non-crystalline SiO2 with free OH at an areal density of 1.4 nm⁻², etch step (*O)3Si(OH) + HF(g) → (*O)2SiF(OH) + *OH (HF breaking the Si-O back bond), at the Si that starts bonded to O at 1.62, O at 1.64, O at 1.64 and O at 1.66 Å, whose 1.64 Å bond breaks, 1.45 nm² cell; r2SCAN+rVV10 (remark: one patch of a glass that a learned potential made; one site of one small amorphous model; the surface is metastable, as it has a lower form); equilibrium length of the product's new Si-F bond 1.61 Å; equilibrium length of the product's new O-H bond 0.97 Å
perovskite SrTiO3 with 2 Gd for Sr and 1 Sr vacancy in 8 formula units, lowest arrangement found, stress-free, space group Pmm2, pseudocubic axes a ≤ b ≤ c; r2SCAN+rVV10 (remark: not checked against measurements; the cell is polar, so this may be a frozen ferroelectric's response; omits the quantum motion that keeps real SrTiO3 non-polar; includes local shifts around the defects); polarization P from ionic displacements and formal charges 37.1 μC/cm2
HI adsorbed on Si-terminated tetragonal MoSi2(112) precovered with 7.3 Si per nm², 1.24 nm² cell; RPBE//rev-vdW-DF2 (remark: the same calculation in rev-vdW-DF2 missed its lab check on clean surfaces; an adsorbed state may be short-lived; the search may have missed a lower arrangement of the layer); adsorption energy, with more negative values meaning stronger binding 0.08 eV
Au/GaN(10-10) (single adatom, bare surface); DFT-PBEsol (remark: the same calculation in r2SCAN+rVV10 missed its lab check on metal adatoms); adsorption energy relative to the free atom (negative = bound) -2.114 eV